Simulation summary

[r2SCAN molecular dynamics] initially bare W(110), then modified (added O: 3.5 per nm²), recoil ejection of W from the surface, kick along the outward normal to the W atom, which has 10 W-W and 1 W-O bonds to the surface and lies 1.15 Å below the highest atom, 0.85 nm² cell at 0 K, one trajectory after a recoil of 12.17 eV: kinetic energy of the W along the normal (at 15.54 fs) = 10.71 eV, kinetic energy of the W along the normal (at 32.35 fs) = 8.74 eV, kinetic energy of the W along the normal (at 47.31 fs) = 7.33 eV, kinetic energy of the W along the normal (at 68.31 fs) = 5.39 eV, kinetic energy of the W along the normal (at 89.31 fs) = 3.89 eV, kinetic energy of the W along the normal (at 116.31 fs) = 2.50 eV